r2SCAN+U run on VCaNaF₅ (Pmc2₁, #26) finished: density = 3.63 g/cm³, decomposition energy (negative if stable) = 39 meV atom⁻¹
DFT (r2SCAN) run on TiThO₄ (I4₁/a, #88) finished: density = 7.27 g/cm³, decomposition energy (negative if stable) = 17 meV atom⁻¹, atomization energy per atom = 7.39 eV per atom
DFT (r2SCAN) run on EuBaO₂ (R3̄m, #166) finished: density = 7.29 g/cm³, decomposition energy (negative if stable) = 22 meV atom⁻¹, atomization energy per atom = 5.35 eV per atom, density of states at the Fermi energy = 0.68 per eV per atom
DFT (r2SCAN) run on SmRhZn (Pnma) finished: density = 9.12 g/cm³, decomposition energy (negative if stable) = -28 meV atom⁻¹, density of states at the Fermi energy = 0.47 per eV per atom
DFT (r2SCAN) run on KBS2O8 (C2) finished: density = 2.57 g/cm³, atomization energy per atom = 4.69 eV per atom
DFT (r2SCAN) run on OsSr₂LiO₆ (I4/m, #87) finished: density = 6.45 g/cm³, decomposition energy (negative if stable) = -46 meV atom⁻¹, atomization energy per atom = 5.27 eV per atom, density of states at the Fermi energy = 0.37 per eV per atom
DFT (r2SCAN) run on Mg₄RbSb₃ (P4/mmm, #123) finished: density = 3.63 g/cm³, decomposition energy (negative if stable) = -4 meV atom⁻¹, atomization energy per atom = 2.53 eV per atom
DFT (r2SCAN) run on ordered SrSn₀.₅Ge₀.₅O₃ (R3̄, #148) finished: density = 6.35 g/cm³, decomposition energy (negative if stable) = 45 meV atom⁻¹, atomization energy per atom = 5.23 eV per atom
LAK run on AlKSi (Pnma, #62) finished: density = 2.34 g/cm³, decomposition energy (negative if stable) = 100 meV atom⁻¹
r2SCAN+rVV10 run on MoMgRa₂O₆ (P3̄m1, #164) finished: density = 7.26 g/cm³, decomposition energy (negative if stable) = 151 meV atom⁻¹, atomization energy per atom = 5.54 eV per atom
DFT (r2SCAN) run on HfF₄ (Cmcm, #63) finished: density = 7.57 g/cm³, atomization energy per atom = 6.01 eV per atom; vs observed: HfF4 (C2/c): cohesive energy = 5.97 eV per atom (heats of formation); HfF4 (monoclinic, C2/c): density = 7.13 g/cm³
DFT (r2SCAN) run on Ruddlesden–Popper Nb₂SrLi₂O₇ (I4/mmm, #139) finished: density = 4.70 g/cm³, decomposition energy (negative if stable) = 11 meV atom⁻¹, atomization energy per atom = 6.06 eV per atom
r2SCAN+D4 run on As₄S₇ (C2/m, #12) finished: density = 2.77 g/cm³, decomposition energy (negative if stable) = 146 meV atom⁻¹
r2SCAN+U run on Co₃B₂O₆ (R3c, #161) finished: density = 4.17 g/cm³, decomposition energy (negative if stable) = 40 meV atom⁻¹
DFT (PBE) run on CrFeF₆ (R3̄, #148) finished: density = 3.52 g/cm³, decomposition energy (negative if stable) = -6 meV atom⁻¹, atomization energy per atom = 4.43 eV per atom
DFT (PBE) run on ReOsIr2 (Cmcm), no spin finished: density = 21.85 g/cm³, atomization energy per atom = 7.89 eV per atom, density of states at the Fermi energy = 0.64 per eV per atom
DFT (r2SCAN) run on TaHfYO₆ (P1̄, #2) finished: density = 8.76 g/cm³, decomposition energy (negative if stable) = 83 meV atom⁻¹, atomization energy per atom = 7.50 eV per atom
rev-vdW-DF2 run on SO₂Cl₂ (Fdd2, #43) finished: density = 2.08 g/cm³, decomposition energy (negative if stable) = -53 meV atom⁻¹
DFT (r2SCAN) run on Zn₂Au₄Pm (I4/mmm, #139) finished: density = 13.67 g/cm³, decomposition energy (negative if stable) = -42 meV atom⁻¹, density of states at the Fermi energy = 0.44 per eV per atom
DFT (r2SCAN) run on CrCoSi (Pnma) finished: density = 6.43 g/cm³, decomposition energy (negative if stable) = -62 meV atom⁻¹, atomization energy per atom = 4.68 eV per atom
DFT (r2SCAN) run on AuLu₃C (Pm3̄m, #221) finished: density = 11.82 g/cm³, atomization energy per atom = 5.39 eV per atom, density of states at the Fermi energy = 0.71 per eV per atom
r2SCAN+rVV10 run on TlAuCl4 (I4/mcm) finished: density = 5.26 g/cm³, decomposition energy (negative if stable) = 31 meV atom⁻¹, atomization energy per atom = 2.67 eV per atom
DFT (r2SCAN) run on Ti₃Al₂Na₂O₉ (P3̄m1, #164) finished: density = 3.27 g/cm³, decomposition energy (negative if stable) = 63 meV atom⁻¹, atomization energy per atom = 6.04 eV per atom
DFT (r2SCAN) run on KEuAlNbO6 (P1) finished: density = 5.85 g/cm³, decomposition energy (negative if stable) = 90 meV atom⁻¹, atomization energy per atom = 5.95 eV per atom, density of states at the Fermi energy = 0.17 per eV per atom
r2SCAN+rVV10 run on Hf₂Li₂Cs₃Cl₁₃ (C2, #5) finished: density = 3.67 g/cm³, decomposition energy (negative if stable) = 34 meV atom⁻¹, atomization energy per atom = 4.09 eV per atom
r2SCAN+rVV10 run on TaCoTe₂ (P2₁/c, #14) finished: density = 9.00 g/cm³, decomposition energy (negative if stable) = 83 meV atom⁻¹, atomization energy per atom = 4.89 eV per atom, density of states at the Fermi energy = 0.21 per eV per atom
DFT (r2SCAN) run on NiCu₂O₃ (C2/m, #12) finished: density = 6.72 g/cm³, atomization energy per atom = 4.33 eV per atom
r2SCAN+rVV10 run on Al₃AsO₆ (P3̄, #147) finished: density = 4.03 g/cm³, decomposition energy (negative if stable) = 16 meV atom⁻¹, atomization energy per atom = 5.98 eV per atom
r2SCAN+rVV10 run on La₈P₃I₉ (C2/m, #12) finished: density = 5.38 g/cm³, atomization energy per atom = 4.64 eV per atom, density of states at the Fermi energy = 0.491 per eV per atom
DFT (PBE) run on NaLaO2 (R-3m) finished: density = 4.87 g/cm³, decomposition energy (negative if stable) = 46 meV atom⁻¹, atomization energy per atom = 5.51 eV per atom
DFT (r2SCAN) run on ZrCoRuAl (I-4m2) finished: density = 7.88 g/cm³, decomposition energy (negative if stable) = 22 meV atom⁻¹, atomization energy per atom = 5.69 eV per atom, density of states at the Fermi energy = 0.28 per eV per atom
DFT (r2SCAN) run on Tc₂BiNaO₆ (Pmc2₁, #26) finished: density = 7.34 g/cm³, atomization energy per atom = 4.92 eV per atom